According to r²SCAN, YLa3O6 [R-3, no. 148] has a strain at the best match to Si(111) that keeps its symmetry of 24.1 %, a smallest cell that fits Si(111) within 2% of 90 Å², a strain at the best simple match to Si(111) that keeps its symmetry of 24.1 % and a strain at the best simple match to Si(111) of 9.4 %.

At the r²SCAN level, Fe3Sc2Si [P63/mmc, no. 194] shows a strain at the best match to Si(111) that keeps its symmetry of 11.0 %, a smallest cell that fits Si(111) within 2% of 90 Å², a strain at the best simple match to Si(111) that keeps its symmetry of 22.9 % and a strain at the best simple match to Si(111) of 17.2 %.

At the r²SCAN level, cesium aluminate [Fd-3m, no. 227] shows a strain at the best match to Si(111) that keeps its symmetry of 16.0 %, a smallest cell that fits Si(111) within 2% of 116 Å², a strain at the best simple match to Si(111) that keeps its symmetry of 16.0 % and a strain at the best simple match to Si(111) of 16.0 %.

According to r²SCAN, FeSi-type RuSi [P213] has a strain at the best match to Si(111) that keeps its symmetry of 0.2 %, a smallest cell that fits Si(111) within 2% of 38 Å², a strain at the best simple match to Si(111) that keeps its symmetry of 0.2 % and a strain at the best simple match to Si(111) of 0.2 %.

According to r²SCAN, α-aluminum oxide [R-3c, no. 167] has a strain at the best match to Si(111) that keeps its symmetry of 6.6 %, a smallest cell that fits Si(111) within 2% of 218 Å², a strain at the best simple match to Si(111) that keeps its symmetry of 19.1 % and a strain at the best simple match to Si(111) of 19.1 %.

At the r²SCAN level, Heusler FeCo2Si shows a strain at the best match to Si(111) that keeps its symmetry of 2.8 %, a smallest cell that fits Si(111) within 2% of 167 Å², a strain at the best simple match to Si(111) that keeps its symmetry of 2.8 % and a strain at the best simple match to Si(111) of 2.8 %.

At the r²SCAN level, triiron aluminide [Fm-3m, no. 225] shows a strain at the best match to Si(111) that keeps its symmetry of 5.9 %, a smallest cell that fits Si(111) within 2% of 167 Å², a strain at the best simple match to Si(111) that keeps its symmetry of 5.9 % and a strain at the best simple match to Si(111) of 5.9 %.

At the r²SCAN level, gallium phosphate [P6222, no. 180] shows a strain at the best match to Si(111) that keeps its symmetry of 14.7 % and a smallest cell that fits Si(111) within 2% of 167 Å².